First-principles data

r²SCAN run on Co1 Ga5 U1 in No. 123 finished: density = 8.33 g/cm³, cohesive energy = 3.53 eV/atom, states at Fermi level = 0.478 per eV per atom [lab value: density 8.88 g/cm³ (HoGa5Co type, single crystal, X-ray density, X-ray diffraction)]